Simulation summary

LDA run on vacancy-compensated Al-doped Hf0.75Zr0.25O2 in the antipolar Pbca structure, 12.5% Al on cation sites, 3.12% V_O on O sites, no applied stress, one SQS realization with cell contents Hf21Zr7Al4O62 (remark: not checked against measurements) finished: smallest pseudocubic lattice constant = 4.956 angstrom, middle pseudocubic lattice parameter = 5.019 angstrom, max(apc, bpc, cpc) = 5.113 angstrom
TASK run on Ge on Hf's site near the interface of monoclinic HfO2(001) on amorphous SiO2, 0.5 Å into the monoclinic HfO2 from interface 2, at a site bonded to 7 O (remark: one site in one model; involves a charge at which the stack's own anions bond to each other; the same calculation in HSE06 missed its lab check) finished: thermodynamic transition level ε(+2/0) referenced to the valence band maximum of monoclinic HfO2 = 0.35 eV
PBEsol on r2SCAN geometries run on Ti2AlC (P63/mmc, no. 194), gold atom occupying a titanium lattice site (remark: not checked against measurements) finished: dissolution energy of Au with elemental bulk Au and Ti as reference states = 3.09 eV
HSE06 run on Zn on Si's site near the interface of pseudomorphic Si0.75Ge0.25 on Si(001), 2.0 Å deep on the Si side of interface 1, 4 Si bonds at the site (remark: one site in one model) finished: spin-only total magnetic moment of the supercell, charge state 0 = 0.00 Bohr magnetons, nearest-neighbor distance of the Zn atom, to Si, charge state 0 = 2.338 angstrom, IAO charge of the Zn atom, charge state 0 = 1.21 e
G0W0@ωB97X-D3(BJ)//ωB97X-D3(BJ) run on gaseous ZrMeF3, name: trifluoro(methyl)zirconium (remark: not checked against measurements) finished: EB of occupied level 1 (numbered from the HOMO, degenerate levels grouped) = 10.7 eV, EB of occupied level 2 (numbered from the HOMO, degenerate levels grouped) = 14.4 eV, EB of occupied level 3 (numbered from the HOMO, degenerate levels grouped) = 15.0 eV, EB of occupied level 4 (numbered from the HOMO, degenerate levels grouped) = 15.6 eV, EB of occupied level 5 (numbered from the HOMO, degenerate levels grouped) = 16.0 eV, EB of occupied level 6 (numbered from the HOMO, degenerate levels grouped) = 22.2 eV
r2SCAN with HSE06 band edges run on Al7BN8 (Cm, no. 8), manganese atom occupying an aluminum lattice site, alloy with ordered site occupancy, 4b crystallographic site with 4 adjacent nitrogen atoms, 1.90 Å away on average (remark: this method missed its lab check on levels) finished: ZPL (h⁺ capture at q = -1) = 2.63 eV, lattice reorganization energy λ (h⁺ capture, initial q = -1) = 0.71 eV, average vibrational quantum for hole capture by a center of charge -1 = 78 meV, lower-bound Huang-Rhys factor for capture of a hole by the defect with charge -1 = 9.1, classical barrier height Eb for nonradiative h⁺ capture at q = -1 = 1.30 eV, emission linewidth at 300 K for hole capture by the -1 charge state = 0.58 eV
r2SCAN run on a-In-Zn-O (cation ratio In:Zn = 2:1), In atom (bonded to 5 O; 3.47 Å from the defect) at two interstitial H from a split H2 (charge 0; as one H on metal and a hydroxyl; the metals nearest to either H are Zn at 1.6 Å, Zn at 1.7 Å, In at 2.6 Å, Zn at 2.6 Å and In at 2.6 Å) (remark: such values missed their lab check, which had only other elements; a learned potential made the glass) finished: nuclear quadrupole interaction constant C_Q(¹¹⁵In) = -104 MHz, η (EFG) = 0.88
r2SCAN run on an O vacancy near the interface of Al2O3 on Al0.25Ga0.75N(0001), 1.1 Å into the amorphous Al2O3 from interface 1, the Ga face, (0001), of Al0.25Ga0.75N against Al2O3, total charge 0, reaction: the O vacancy + H2 → 2 H on its cations (remark: one path at one site in one model; the start was held apart, and is no minimum; not checked against measurements) finished: EIS − E(site⁰) − E(H2, gas) = 1.07 eV
RPBE on r2SCAN geometries run on Pd at an Ru site in a-Ru50Ti50, mean of the per-site values (remark: not checked against measurements; a learned potential made the glass) finished: E_sub (vs. bulk Pd and bulk Ru) = -0.18 eV
PBE0-D3(BJ)/SMD//B3LYP-D4 run on aqueous H2O2 oxidation of Si–H in Si(OSiH3)(SiH3)2-H with HCl present, a native-oxide-on-silicon cluster model, single-step oxidation, alternative to the lowest path found, 3 added explicit waters, 1 M preassembled etchant (remark: this method missed its lab check) finished: activation free energy at 25 °C (largest rise from the reactants or any earlier minimum) = 109.3 kJ/mol
r2SCAN with half a core hole run on underdense amorphous InGaZnO4 of density 5.24 g/cm³, O atom (of a hydroxyl; neighbours Ga at 1.88 Å (which has 4 O), Zn at 2.17 Å (4 O); H at 0.972 Å; 0.97 Å from the defect) at interstitial H (charge +1; as a hydroxyl; nearest metals Ga at 2.4 Å, Zn at 2.7 Å, Zn at 2.9 Å, Zn at 2.9 Å and Ga at 3.1 Å), smeared by 1 eV, energy axis anchored to the peak position measured for ZnO (remark: not checked against measurements; a learned potential made the glass) finished: O K-edge XANES peak cross-section (only peak) = 1.45 Mb
r2SCAN+rVV10 with HSE06 band edges run on 3R-MoS2 (R3m), interstitial C, in the growth that favours it most, with chemical potentials relative to the elements of 0 eV for C (remark: a lower state may be missing; not checked against measurements) finished: E_f(q = -1, EF = E_VBM) = 4.46 eV, E_f(q = -2, EF = E_VBM) = 5.52 eV
rev-vdW-DF2 run on α-cristobalite SiO2(101) surface with 4.9 single silanol groups per nm², band of the O-H stretch of OH bonded to Hf and Si (one mode per cell) at the reacting site before the step Hf-O-H* + ZnEt2 → Hf-O-ZnEt* + C2H6 (earlier: HfCl4 binds at O-H and loses Cl as HCl, then H2O replaces the grafted group's Cl with OH, releasing HCl (three times)), simulation cell of 1.6 nm² finished: mean bond distance of the stretching bonds = 0.979 angstrom
rev-vdW-DF2 run on outward diffusion of H at the Rh(100) surface, the most weakly bound atom of an adsorbed layer of 15.5 H atoms/nm² (9 per cell), with the others left on the surface, from its most stable site 2.15 to 4.3 Å deep to that up to 2.15 Å deep (remark: not checked against measurements) finished: effective barrier for the overall process, ZPE not included = 0.46 eV, shift in activation energy due to zero-point vibrations = 0.08 eV, attempt frequency ν0 (T = 300 °C) = 6.1e+12 s⁻¹
CCSD(T)//ωB97X-D3(BJ) run on gas-phase abstraction from GaF3 by SiCl3 to form GaF2 and SiCl3F finished: ΔH of reaction at 298 K = -127.1 kJ/mol
transition-state theory on HSE06-D3(BJ)//r2SCAN+rVV10 run on H-saturated Ge(100)-(2×1) dimer surface, one H per dimer atom, reaction Ge-H* + SiH2Cl2 → Ge-SiH2Cl* + HCl (ligand exchange on a hydrogen-ended surface), surface supercell of 1.28 nm² (remark: not checked against measurements) finished: log10(k/s⁻¹) from the adsorbed state at 300 °C = -1.5, log10(k/s⁻¹) from the adsorbed state at 400 °C = 0.7